Computed values

With DFT-HSE06, we obtain for the Lu<sub>Hf</sub>-Y<sub>Hf</sub> associate in m-hafnium oxide (charge -1, spin 1/2, about C1 symmetry, nucleus: Hf with 7 O at 2.05 to 2.21 Å, 2.1 Å from the atom with the most spin) (remark: this charge is never the stable one; the isotropic part lacks core polarization) a smallest-magnitude principal value of the ¹⁷⁷Hf hyperfine tensor of -19.8 MHz, a ¹⁷⁷Hf A-tensor eigenvalue of intermediate magnitude of -21.0 MHz and a ¹⁷⁷Hf A-tensor eigenvalue of largest magnitude of -22.9 MHz.